Simulation summary

gas-phase reaction Ge2H6 → GeH2(GeH3) + H by a collision-limit estimate on r2SCAN-D4//PBE0-D3(BJ) (remark: not checked against measurements) => upper limit of log10 k∞ (k∞ in s⁻¹) at 200 °C -19.2, upper limit of log10 k∞ (k∞ in s⁻¹) at 300 °C -12.8, upper limit of log10 k∞ (k∞ in s⁻¹) at 400 °C -8.2
gas-phase reaction InMe2(OSiH3) → InMe2 + OSiH3 by a collision-limit estimate on PBE0-D3(BJ) (remark: not checked against measurements) => upper limit of log10 k∞ (k∞ in s⁻¹) at 200 °C -26.0, upper limit of log10 k∞ (k∞ in s⁻¹) at 300 °C -18.2, upper limit of log10 k∞ (k∞ in s⁻¹) at 400 °C -12.7
the gas-phase reaction YMe3 → YMe2 + Me by a collision-limit estimate on PBE0-D3(BJ) (remark: not checked against measurements) => upper limit of log10 k∞ (k∞ in s⁻¹) at 200 °C -11.5, upper limit of log10 k∞ (k∞ in s⁻¹) at 300 °C -6.4, upper limit of log10 k∞ (k∞ in s⁻¹) at 400 °C -2.8
gas-phase reaction Ir(hfac)(C2H4)2 → Ir(C2H4)2 + hfac, hfac: hexafluoroacetylacetonato by a collision-limit estimate on r2SCAN-D4//PBE0-D3(BJ) (remark: not checked against measurements) => upper limit of log10 k∞ (k∞ in s⁻¹) at 200 °C -22.1, upper limit of log10 k∞ (k∞ in s⁻¹) at 300 °C -14.4, upper limit of log10 k∞ (k∞ in s⁻¹) at 400 °C -9.0
gas-phase reaction ZrBr → Zr + Br by a collision-limit estimate on PBE0-D3(BJ) (remark: not checked against measurements; spin-orbit coupling is treated only roughly; a ground state's spin is unsure) => upper limit of log10 k∞ (k∞ in s⁻¹) at 200 °C -32.3, upper limit of log10 k∞ (k∞ in s⁻¹) at 300 °C -24.1, upper limit of log10 k∞ (k∞ in s⁻¹) at 400 °C -18.4
gas-phase reaction RuO2 → RuO + O by a collision-limit estimate on ωB97M(2)//PBE0-D3(BJ) (remark: not checked against measurements; far from the other functionals; spin-orbit coupling is treated only roughly) => upper limit of log10 k∞ (k∞ in s⁻¹) at 200 °C -45.8, upper limit of log10 k∞ (k∞ in s⁻¹) at 300 °C -34.8, upper limit of log10 k∞ (k∞ in s⁻¹) at 400 °C -27.1
gas-phase reaction SnI3 → SnI2 + I by a collision-limit estimate on ωB97M(2)//PBE0-D3(BJ) (remark: not checked against measurements) => upper limit of log10 k∞ (k∞ in s⁻¹) at 200 °C 5.4, upper limit of log10 k∞ (k∞ in s⁻¹) at 300 °C 7.3, upper limit of log10 k∞ (k∞ in s⁻¹) at 400 °C 8.7
gas-phase reaction NbCl4(OSiMe3) → NbCl4 + OSiMe3 by a collision-limit estimate on ωB97M-V//PBE0-D3(BJ) (remark: not checked against measurements) => upper limit of log10 k∞ (k∞ in s⁻¹) at 200 °C -22.6, upper limit of log10 k∞ (k∞ in s⁻¹) at 300 °C -15.2, upper limit of log10 k∞ (k∞ in s⁻¹) at 400 °C -10.0
the gas-phase reaction Ta(OH)3 → Ta(OH)2 + OH by a collision-limit estimate on PBE0-D3(BJ) (remark: not checked against measurements; a ground state's spin is unsure) => upper limit of log10 k∞ (k∞ in s⁻¹) at 200 °C -38.8, upper limit of log10 k∞ (k∞ in s⁻¹) at 300 °C -29.1, upper limit of log10 k∞ (k∞ in s⁻¹) at 400 °C -22.4
the gas-phase reaction HfCp2(OiPr)2 → HfCp2(OiPr) + OiPr by a collision-limit estimate on ωB97M(2)//PBE0-D3(BJ) (remark: not checked against measurements) => upper limit of log10 k∞ (k∞ in s⁻¹) at 200 °C -27.3, upper limit of log10 k∞ (k∞ in s⁻¹) at 300 °C -19.0, upper limit of log10 k∞ (k∞ in s⁻¹) at 400 °C -13.1
the gas-phase reaction Mo(NH2)6 → Mo(NH2)5 + NH2 by a collision-limit estimate on ωB97M(2)//PBE0-D3(BJ) (remark: not checked against measurements) => upper limit of log10 k∞ (k∞ in s⁻¹) at 200 °C 2.1, upper limit of log10 k∞ (k∞ in s⁻¹) at 300 °C 5.3, upper limit of log10 k∞ (k∞ in s⁻¹) at 400 °C 7.5
gas-phase reaction Ru(PhEt)(dmbd) → Ru(dmbd) + PhEt, PhEt: ethylbenzene, dmbd: 2,3-dimethylbutadiene by a collision-limit estimate on r2SCAN-D4//PBE0-D3(BJ) (remark: not checked against measurements) => upper limit of log10 k∞ (k∞ in s⁻¹) at 200 °C -13.5, upper limit of log10 k∞ (k∞ in s⁻¹) at 300 °C -7.6, upper limit of log10 k∞ (k∞ in s⁻¹) at 400 °C -3.4
gas-phase reaction Ru(mmp)3 → Ru(mmp)2 + mmp, mmp: 1-methoxy-2-methyl-2-propoxo by a collision-limit estimate on ωB97M-V//PBE0-D3(BJ) (remark: not checked against measurements) => upper limit of log10 k∞ (k∞ in s⁻¹) at 200 °C -11.1, upper limit of log10 k∞ (k∞ in s⁻¹) at 300 °C -5.4, upper limit of log10 k∞ (k∞ in s⁻¹) at 400 °C -1.4
gas-phase reaction NbCl5(py) → NbCl5 + pyridine, py: pyridine by a collision-limit estimate on PBE0-D3(BJ) (remark: not checked against measurements) => upper limit of log10 k∞ (k∞ in s⁻¹) at 200 °C 7.0, upper limit of log10 k∞ (k∞ in s⁻¹) at 300 °C 9.0, upper limit of log10 k∞ (k∞ in s⁻¹) at 400 °C 10.4
gas-phase reaction SiMe2Cl2 → SiMe2Cl + Cl by a collision-limit estimate on ωB97M-V//PBE0-D3(BJ) (remark: not checked against measurements) => upper limit of log10 k∞ (k∞ in s⁻¹) at 200 °C -36.5, upper limit of log10 k∞ (k∞ in s⁻¹) at 300 °C -27.1, upper limit of log10 k∞ (k∞ in s⁻¹) at 400 °C -20.5
gas-phase reaction Ru(CO)4(NH3) → Ru(CO)3(NH3) + CO by a collision-limit estimate on PBE0-D3(BJ) (remark: not checked against measurements) => upper limit of log10 k∞ (k∞ in s⁻¹) at 200 °C 4.7, upper limit of log10 k∞ (k∞ in s⁻¹) at 300 °C 7.1, upper limit of log10 k∞ (k∞ in s⁻¹) at 400 °C 8.7